DFT results

Calculations on trigonal NbTiAl10 [P312, no. 149] with GGA-PBEsol yield a length of lattice vector a of 4.976 angstrom, a unit-cell edge length c of 8.975 angstrom, a ρ of 3.542 g/cm3 and a mean distance to the closest neighbouring atom of 2.787 angstrom.

Calculations on trigonal GeBi3SbTe7 [P3m1, no. 156] (biaxial ε_∥ = +1.2%, (0001) plane) with r²SCAN+rVV10 yield a length of lattice vector a of 4.391 angstrom, a unit-cell edge length c of 24.06 angstrom, a ρ of 7.087 g/cm3, a mean distance to the closest neighbouring atom of 3.062 angstrom, a min. Te–1NN distance of 3.013 angstrom and a distance from Te to its farthest first-shell neighbor of 3.271 angstrom.

When HfNiSn (F-43m) is measured, a = 6.083 Å (AgAsMg type, powder) and the density is 10.5 g/cm³ (AgAsMg type, powder, X-ray density). Calculations on half-Heusler hafnium nickel stannide with GGA-PBEsol yield a length of lattice vector a of 6.034 angstrom, a ρ of 10.76 g/cm3 and a mean distance to the closest neighbouring atom of 2.613 angstrom.

With PBE+D3(BJ), we obtain for NbWSSe3 [P3m1] (-3% biaxial strain in the (0001) plane) a length of lattice vector a of 3.212 angstrom, a unit-cell edge length c of 12.67 angstrom, a ρ of 8.002 g/cm3, a mean distance to the closest neighbouring atom of 2.505 angstrom, a min. Nb–1NN distance of 2.558 angstrom and a distance from Nb to its farthest first-shell neighbor of 2.562 angstrom.

Calculations on triclinic Hf2ZrSi3N8 [P1, no. 1] with GGA-PBEsol yield a length of lattice vector a of 5.722 angstrom, a lattice parameter b of 5.726 angstrom, a unit-cell edge length c of 5.751 angstrom, a ρ of 6.630 g/cm3, a mean distance to the closest neighbouring atom of 1.805 angstrom and a min. Zr–1NN distance of 1.975 angstrom.

Calculations on ScInO3 [R32] (-0.8% uniaxial strain along [11-20]) with GGA-PBEsol yield a length of lattice vector a of 5.410 angstrom, a unit-cell edge length c of 14.51 angstrom, a ρ of 5.662 g/cm3, a mean distance to the closest neighbouring atom of 2.091 angstrom, a min. O–1NN distance of 2.063 angstrom and a distance from O to its farthest first-shell neighbor of 2.277 angstrom.

With GGA-PBEsol, we obtain for rhombohedral Na3LiCl3I [R3m, no. 160] (biaxial ε_∥ = -1%, (0001) plane) a length of lattice vector a of 3.980 angstrom, a unit-cell edge length c of 39.96 angstrom, a ρ of 2.810 g/cm3, a mean distance to the closest neighbouring atom of 2.792 angstrom, a min. I–1NN distance of 3.089 angstrom and a distance from I to its farthest first-shell neighbor of 3.089 angstrom.

With GGA-PBEsol, we obtain for cubic Li3Pt [Fm-3m, no. 225] (remark: doubtful) a length of lattice vector a of 6.049 angstrom and a mean distance to the closest neighbouring atom of 2.619 angstrom.

With GGA-PBEsol, we obtain for cubic La2FeAlO6 [Fm-3m, no. 225] (at a pressure of 3 GPa) (remark: doubtful: the cells may be in different spin or electronic states, so their differences needn't come from the stated change) a length of lattice vector a of 7.585 angstrom, a ρ of 6.950 g/cm3, a mean distance to the closest neighbouring atom of 2.035 angstrom, a min. La–1NN distance of 2.682 angstrom, a distance from La to its farthest first-shell neighbor of 2.682 angstrom and a ΔV/V_0 of -3.502 %.

As measured, unstrained Zn3In2S6 (P3m1) has a = 3.87, c = 18.9 Å (X-ray diffraction). As measured, unstrained Zn3In2S6 (hexagonal) has a density of 4.23 g/cm³. Calculations on Zn3In2S6 [P3m1] (+0.75% uniaxial strain along [1-100]) with r²SCAN+D3(BJ) yield a length of lattice vector a of 3.875 angstrom, a unit-cell edge length c of 18.09 angstrom, a ρ of 4.386 g/cm3, a mean distance to the closest neighbouring atom of 2.367 angstrom, a min. In–1NN distance of 2.441 angstrom and a distance from In to its farthest first-shell neighbor of 2.677 angstrom.

Calculations on rhombohedral Ba2LaIrO6 [R-3, no. 148] with GGA-PBE yield a length of lattice vector a of 6.130 angstrom, a unit-cell edge length c of 14.78 angstrom, a ρ of 7.270 g/cm3 and a mean distance to the closest neighbouring atom of 2.190 angstrom.

With GGA-PBE, we obtain for Ti2Pt2GeSi [R3m] (+1.6% biaxial strain in the (0001) plane) a length of lattice vector a of 4.269 angstrom, a unit-cell edge length c of 20.37 angstrom, a ρ of 9.091 g/cm3, a mean distance to the closest neighbouring atom of 2.552 angstrom, a min. Si–1NN distance of 2.526 angstrom and a distance from Si to its farthest first-shell neighbor of 2.589 angstrom.

Calculations on hexagonal TiTaSi2 [P-6m2, no. 187] (biaxial ε_∥ = -2.4%, (010) plane) with GGA-PBEsol yield a length of lattice vector a of 2.889 angstrom, a unit-cell edge length c of 8.067 angstrom, a ρ of 7.826 g/cm3, a mean distance to the closest neighbouring atom of 2.622 angstrom, a min. Ta–1NN distance of 2.664 angstrom and a distance from Ta to its farthest first-shell neighbor of 3.058 angstrom.

Calculations on rhombohedral LaLuAl2O6 [R32, no. 155] (+2% [0001] uniaxial strain) with GGA-PBEsol yield a length of lattice vector a of 5.278 angstrom, a unit-cell edge length c of 13.08 angstrom, a ρ of 7.322 g/cm3, a mean distance to the closest neighbouring atom of 1.981 angstrom, a min. Lu–1NN distance of 2.219 angstrom and a distance from Lu to its farthest first-shell neighbor of 2.219 angstrom.

Calculations on Ga4TeSe3 [P3m1] with PBE+D3(BJ) yield a length of lattice vector a of 3.857 angstrom, a unit-cell edge length c of 15.99 angstrom, a ρ of 5.188 g/cm3, a mean distance to the closest neighbouring atom of 2.486 angstrom, a min. Ga–1NN distance of 2.436 angstrom and a distance from Ga to its farthest first-shell neighbor of 2.619 angstrom.

In experiments on CaO (Fm-3m) at ambient pressure, the density is 3.4 g/cm³ (298 K). In experiments on CaO (rock salt, Fm-3m) at ambient pressure, a = 4.811 Å (single crystal, 297 K, X-ray diffraction). With r²SCAN, we obtain for B1 burnt lime (at a pressure of 8 GPa) a length of lattice vector a of 4.714 angstrom, a ρ of 3.556 g/cm3, a mean distance to the closest neighbouring atom of 2.357 angstrom, a min. Ca–1NN distance of 2.357 angstrom, a distance from Ca to its farthest first-shell neighbor of 2.357 angstrom and a ΔV/V_0 of -5.822 %.